DFT (r2SCAN) gives an In atom (bonded to 6 O; to 5 O without the defect; 2.82 Å from the defect) at interstitial H (charge -1; as a hydroxyl; nearest metals In at 2.5 Å, In at 2.5 Å, In at 2.8 Å, In at 3.0 Å and In at 3.1 Å) in amorphous In-Ga oxide (In:Ga = 3:1) (remark: such values missed their lab check, which had only other elements; a learned potential made the glass; it may ionize in a larger cell; metals trap two of the electrons, and in HSE06 such forms are almost never as stable as charge +1; includes a lasting rearrangement of the glass) a ¹¹⁵In NQCC (C_Q) of -399 MHz and an electric field gradient asymmetry parameter of 0.63.